NdIr5 (P6/mmm) by r²SCAN => energy of formation -0.30 eV per atom
LiTlPtO4 (Imma) by r²SCAN => energy of formation -1.05 eV per atom
Ba3In3Ga2 (P63/mmc) by r²SCAN => energy of formation -0.54 eV per atom
Rb2WSCl5 (I4mm) by r²SCAN+U+rVV10 => energy of formation -1.52 eV per atom
VO(SeO3)·H2O (P-1) by r²SCAN+U+rVV10 => energy of formation -1.46 eV per atom
Sr5Au2 (C2/c) by r²SCAN => energy of formation -0.51 eV per atom
VMoRh (P4/nmm) by r²SCAN => energy of formation -0.25 eV per atom
cubic struvite analogue CsMgAsO4·6H2O by r²SCAN => energy of formation -1.37 eV per atom
SrY(BO3)2 (C2/c) by r²SCAN => energy of formation -2.94 eV per atom
MnPd5Au2 (Pbam) by r²SCAN => energy of formation -0.25 eV per atom
Cs2TaBr4F2 (C2/m) by r²SCAN+rVV10 => energy of formation -2.18 eV per atom
Cu2UI8 (C2/m) by r²SCAN+rVV10 => energy of formation -0.55 eV per atom
Na5GeAs3 (P21/c) by r²SCAN => energy of formation -0.52 eV per atom
Sr2PbTe3 (Immm) by r²SCAN+rVV10 => energy of formation -1.51 eV per atom
KTl(SeH)2 (I4/m) by r²SCAN => energy of formation -0.53 eV per atom
C12H9Cl5FeN3P3 (P21/m) by r²SCAN+rVV10 => energy of formation -0.14 eV per atom
K2CdI4 (P21/m) by r²SCAN+rVV10 => energy of formation -1.26 eV per atom
Ag3CuS2 (R-3m) by r²SCAN+rVV10 => energy of formation -0.04 eV per atom
Fe2RuGa (P4/mmm) by r²SCAN => energy of formation -0.14 eV per atom
LaPu2O6 (Cm) by r²SCAN+U => energy of formation -3.49 eV per atom
MgAu2In (Pmmn) by r²SCAN => energy of formation -0.41 eV per atom
TmNiSn (Pnma) by r²SCAN => energy of formation -0.71 eV per atom
antifluorite K2O by r²SCAN => energy of formation -1.17 eV per atom [experiment: formation enthalpy = -363.2 kJ/mol, or -1.255 eV/atom (antifluorite, 298 K)]
C3H6N2O (I41/a) by r²SCAN+rVV10 => energy of formation -0.35 eV per atom
ZrMnFeSi2 (I-4m2) by r²SCAN => energy of formation -0.60 eV per atom
TlNbOCl4 (C2) by r²SCAN+rVV10 => energy of formation -1.80 eV per atom
TaNi2Rh (Amm2) by r²SCAN => energy of formation -0.44 eV per atom
Rb2Cu2CrTe4 (C2/m) by r²SCAN+rVV10 => energy of formation -0.63 eV per atom
SmYS2I2 (Pmm2) by r²SCAN+rVV10 => energy of formation -2.06 eV per atom
V2CrFe (P4/mmm) by r²SCAN => energy of formation -0.09 eV per atom
RbRuAsO6 (P312) by r²SCAN => energy of formation -1.27 eV per atom
V3O7 (P1) by r²SCAN+U+rVV10 => energy of formation -2.21 eV per atom [experiment: V3O7 (C2/c): formation enthalpy = -2327.9 kJ/mol (298 K)]